amorphous InGaZnO4 of low density (5.24 g/cm³), In atom (neighbours O at 2.01, 2.05, 2.18 and 2.28 Å; nearest metal Ga at 2.94 Å; 5.08 Å from the defect) at an O vacancy holding one H (charge 0; as H on metal; the missing O was bonded to 2 Ga and 1 Zn; nearest metals Ga at 1.7 Å, Zn at 2.0 Å, Ga at 2.3 Å, Zn at 3.0 Å and Zn at 3.4 Å)
functional: r2SCAN
remark: not checked against measurements; a learned potential made the glass; it may ionize in a larger cell; this method's Ga and In couplings were 30 to 70% too small in two measured radicals; the isotropic part lacks core polarization; this form is never the stable one in HSE06
isotropic ¹¹⁵In HFCC: 1495 MHz
principal ¹¹⁵In hyperfine coupling constant of least magnitude: 1429 MHz
A_mid(¹¹⁵In) (hyperfine principal value of intermediate magnitude): 1440 MHz
A_max(¹¹⁵In) (hyperfine principal value of largest magnitude): 1616 MHz